First-principles data

Ru(0001) with one hcp-bound O atom per four top-layer Ru atoms (2×2 periodicity), surface Ru atom (bonded to O and 9 Ru, and to Ti of the adsorbate; 1.2 Å below the adsorbate-free surface's top heavy atom) beside reacted TiI4 (split into ITi (on O and Ru) and 3 × I (on Ru)), coverage 0.99 per nm² by r²SCAN on r²SCAN+rVV10 geometries (remark: other products may be lower) → ground-state q_Bader(Ru) 0.00 e, Q_Bader of Ru (final state, incl. core-hole charge) -0.28 e